Simulation summary

| compound | space group | functional | mean distance from Lu to its 7 nearest neighbours [Å] |
|---|---|---|---|
| CsYLuBr₇ | Amm2 | r2SCAN | 2.837 |